Calculated properties

| Compound | Theory | Remark | Result |
|---|---|---|---|
| cubic Gd₂Sn₂O₇(110) covered by tetragonal ZrO₂(100) | r²SCAN+rVV10 with HSE06 band edges | 4f levels left out | valence band offset ΔEv (positive if lower in Gd₂Sn₂O₇) 0.46 eV; conduction band offset ΔEc (positive if lower in Gd₂Sn₂O₇) 1.60 eV |
| tetragonal CuBSe₂(101) covered by rhombohedral MoS₂(0001) | r²SCAN+rVV10 with HSE06 band edges | - | valence band offset ΔEv (positive if lower in CuBSe₂) -0.51 eV; conduction band offset ΔEc (positive if lower in CuBSe₂) -1.44 eV |
| tetragonal Si₃Ge(112) [diamond structure (110)] covered by tetragonal AlGaAs₂(100) [zincblende (110)], coincidence cell 2 | r²SCAN+rVV10 with HSE06 band edges | not checked against measurements | valence band offset ΔEv (positive if lower in Si₃Ge) -0.48 eV; conduction band offset ΔEc (positive if lower in Si₃Ge) 0.45 eV |
| cubic ScF₃(110) covered by hexagonal PbI₂(0001) [4H polytype] | r²SCAN+rVV10 with HSE06 band edges | - | valence band offset ΔEv (positive if lower in ScF₃) 6.36 eV |
| SiC(110) (F4̄3m) covered by orthorhombic Ag₂GeS₃(110) | r²SCAN+rVV10 with HSE06 band edges | - | valence band offset ΔEv (positive if lower in SiC) 0.70 eV; conduction band offset ΔEc (positive if lower in SiC) 0.10 eV |
| cubic CdS(110) covered by tetragonal XeIF₇(112) | r²SCAN+rVV10 with HSE06 band edges | - | valence band offset ΔEv (positive if lower in CdS) -2.92 eV; conduction band offset ΔEc (positive if lower in CdS) -0.34 eV |
| SiC(111)B (F4̄3m) covered by orthorhombic TlI(010) | r²SCAN+rVV10 with HSE06 band edges | - | valence band offset ΔEv (positive if lower in SiC) -0.16 eV |
| cubic GeTe(100) covered by tetragonal NbBO₄(110) | r²SCAN+rVV10 with HSE06 band edges | - | valence band offset ΔEv (positive if lower in GeTe) -4.16 eV; conduction band offset ΔEc (positive if lower in GeTe) -0.14 eV |
| C2/m As2Te3(001) on R-3m SnSb2Te4(0001) | r²SCAN+rVV10 with HSE06 band edges | - | valence band offset ΔEv (positive if lower in SnSb₂Te₄) 0.03 eV; conduction band offset ΔEc (positive if lower in SnSb₂Te₄) 0.48 eV |
| orthorhombic BiInO₃(110) covered by cubic SrO(100) | r²SCAN+rVV10 with HSE06 band edges | - | valence band offset ΔEv (positive if lower in BiInO₃) 0.27 eV |
| cubic ZnS(111)A covered by trigonal SnS₂(0001) | r²SCAN+rVV10 with HSE06 band edges | - | valence band offset ΔEv (positive if lower in ZnS) -1.48 eV; conduction band offset ΔEc (positive if lower in ZnS) -2.60 eV |
| hexagonal GdInO₃(112̄0) covered by cubic SiGe(110) | r²SCAN+rVV10 with HSE06 band edges | 4f levels left out | valence band offset ΔEv (positive if lower in GdInO₃) 2.67 eV; conduction band offset ΔEc (positive if lower in GdInO₃) 0.14 eV |
| P4/nmm SnO(001) on Pm-3m SrTiO3(100) | r²SCAN+rVV10 with HSE06 band edges | - | valence band offset ΔEv (positive if lower in SrTiO₃) 1.80 eV; conduction band offset ΔEc (positive if lower in SrTiO₃) -1.29 eV |
| orthorhombic Li₂PdO₂(001) covered by tetragonal SnO₂(101) | r²SCAN+rVV10 with HSE06 band edges | - | valence band offset ΔEv (positive if lower in Li₂PdO₂) -1.20 eV; conduction band offset ΔEc (positive if lower in Li₂PdO₂) -1.59 eV |
| cubic YPtSb(110) covered by tetragonal CoF₂(100) | r²SCAN+rVV10 with HSE06 band edges | - | valence band offset ΔEv (positive if lower in YPtSb) -3.27 eV; conduction band offset ΔEc (positive if lower in YPtSb) 1.06 eV |
| cubic InAs(110) covered by cubic Cs₂PtCl₆(110) | r²SCAN+rVV10 with HSE06 band edges | - | valence band offset ΔEv (positive if lower in InAs) -2.10 eV; conduction band offset ΔEc (positive if lower in InAs) 0.76 eV |
| cubic Si(100) covered by tetragonal GeO₂(100) | r²SCAN+rVV10 with HSE06 band edges | - | valence band offset ΔEv (positive if lower in Si) -3.23 eV; conduction band offset ΔEc (positive if lower in Si) -0.60 eV |
| monoclinic AlNbO₄(201̄) covered by monoclinic GdTaO₄(001) | r²SCAN+rVV10 with HSE06 band edges | 4f levels left out | valence band offset ΔEv (positive if lower in AlNbO₄) -1.23 eV; conduction band offset ΔEc (positive if lower in AlNbO₄) -0.74 eV |
| rhombohedral ZnPtF₆(011̄2) covered by SiO₂(101) (P4₁2₁2) | r²SCAN+rVV10 with HSE06 band edges | - | valence band offset ΔEv (positive if lower in ZnPtF₆) 0.11 eV; conduction band offset ΔEc (positive if lower in ZnPtF₆) 3.40 eV |
| tetragonal InGaP₂(112) [zincblende (110)] covered by tetragonal CdSiAs₂(110), coincidence cell 3 | r²SCAN+rVV10 | not checked against measurements | valence band offset ΔEv (positive if lower in InGaP₂) 0.16 eV; conduction band offset ΔEc (positive if lower in InGaP₂) -0.11 eV |
| P63mc ZnS(10-10) [4H polytype] on Fm-3m GeTe(111) | r²SCAN+rVV10 with HSE06 band edges | - | valence band offset ΔEv (positive if lower in GeTe) -1.70 eV; conduction band offset ΔEc (positive if lower in GeTe) 1.46 eV |
| cubic NaH(100) covered by cubic PbSe(100) | r²SCAN+rVV10 with HSE06 band edges | - | valence band offset ΔEv (positive if lower in NaH) 1.14 eV |
| P63mc BeO(10-10) on C2/m PaOBr3(001) | r²SCAN+rVV10 with HSE06 band edges | - | valence band offset ΔEv (positive if lower in PaOBr₃) -0.41 eV; conduction band offset ΔEc (positive if lower in PaOBr₃) 6.38 eV |
| I-42d MgSiAs2(001) on I-42d CdGeAs2(100), fit 3 | r²SCAN+rVV10 with dielectric-dependent hybrid r²SCAN band edges | not checked against measurements | valence band offset ΔEv (positive if lower in CdGeAs₂) -0.48 eV; conduction band offset ΔEc (positive if lower in CdGeAs₂) 1.04 eV |
| tetragonal CuBSe₂(103) covered by tetragonal CuGaS₂(103) | r²SCAN+rVV10 with dielectric-dependent hybrid r²SCAN band edges | not checked against measurements | valence band offset ΔEv (positive if lower in CuBSe₂) -0.54 eV; conduction band offset ΔEc (positive if lower in CuBSe₂) -0.61 eV |
| Immm LiC(101) on Fm-3m CaO(100) | r²SCAN+rVV10 with HSE06 band edges | - | valence band offset ΔEv (positive if lower in CaO) -0.70 eV; conduction band offset ΔEc (positive if lower in CaO) -1.37 eV |
| hexagonal InN(112̄0) covered by orthorhombic SiSe₂(010) | r²SCAN+rVV10 with HSE06 band edges | - | valence band offset ΔEv (positive if lower in InN) -0.96 eV; conduction band offset ΔEc (positive if lower in InN) 1.02 eV |
| P-4m2 InGaAs2(112) [zincblende (110)] on I-42d CuAlTe2(110), fit 2 | r²SCAN+rVV10 | not checked against measurements | valence band offset ΔEv (positive if lower in CuAlTe₂) -0.22 eV; conduction band offset ΔEc (positive if lower in CuAlTe₂) -1.54 eV |
| rhombohedral InSe(0001) covered by tetragonal MgF₂(101) | r²SCAN+rVV10 with HSE06 band edges | - | valence band offset ΔEv (positive if lower in InSe) -4.66 eV; conduction band offset ΔEc (positive if lower in InSe) 3.85 eV |
| F-43m GaP(110) on P42/mnm SnO2(110) | r²SCAN+rVV10 with HSE06 band edges | - | valence band offset ΔEv (positive if lower in SnO₂) 2.48 eV; conduction band offset ΔEc (positive if lower in SnO₂) 1.84 eV |
| F-43m GaP(110) on I4/m Ga2Te5(101) | r²SCAN+rVV10 with HSE06 band edges | - | valence band offset ΔEv (positive if lower in Ga₂Te₅) -0.16 eV; conduction band offset ΔEc (positive if lower in Ga₂Te₅) 0.56 eV |
| cubic SiGe(110) covered by monoclinic LaNbO₄(010) | r²SCAN+rVV10 with HSE06 band edges | - | valence band offset ΔEv (positive if lower in SiGe) -4.38 eV; conduction band offset ΔEc (positive if lower in SiGe) -0.13 eV |